formula & system & functional & result \\
\hline
transition state of the gas-phase reaction Mo(N(CH3)2)4 + cyclo[NHSiH2NHSiH2] → Mo(cyclo[NSiH2NHSiH2])(N(CH3)2)3 + HN(CH3)2 & singlet path; second reactant: a molecular model of a silazane ring of two Si; surface modeled: silicon nitride & ωB97X-D3(BJ) & r(H–N) for the bond being formed 1.33 Å; H–N Mayer bond order (forming bond) 0.38 \\
the reactant complex of the gas-phase protolysis Hf(N(CH3)2)3Cp + CH3OH → Hf(N(CH3)2)2(CH3O)Cp + HN(CH3)2 & singlet & ωB97X-D3(BJ) & d(H–N) for the bond formed by the reaction 1.90 Å; Mayer bond order of the H–N bond formed in the reaction 0.06 \\
reactant complex of the gas-phase protolysis Nb((CH3)3CN)(N(CH3)2)3 + CH3OH → Nb((CH3)3CN)(N(CH3)2)2(CH3O) + HN(CH3)2 & singlet state & ωB97X-D3(BJ) & d(H–N) for the bond formed by the reaction 2.01 Å; Mayer bond order of the H–N bond formed in the reaction 0.03 \\
product complex of the gas-phase protolysis Sn(N(CH3)2)4 + HCl → Sn(N(CH3)2)3Cl + HN(CH3)2 & singlet state & ωB97X-D3(BJ) & d(H–N) for the bond formed by the reaction 1.01 Å; Mayer bond order of the H–N bond formed in the reaction 0.95 \\